At the PET-OMAD-S+D3(BJ) (machine-learned potential) level, BaSrZr2O6 (space group No. 225) (-2.4% biaxial strain in the (001) plane) shows a volume of 13.6 Å³ per atom.